First-principles data

Q: What does PBEsol give for Ag2SbScSe4 in Ama2?
A: The mean atomic volume is 27.7 Å³/atom.

Task: estimate the SCAN result for SrMnF6 in P312.
Answer: net spin moment 0.38 μ_B/atom

Q: What does PBEsol give for Cu2O5Sr3 in No. 65?
A: The formation energy from the elements is -1.97 eV/atom.

Task: estimate the r2SCAN result for Co4NaO8Y in No. 216.
Answer: formation energy from the elements -1.80 eV/atom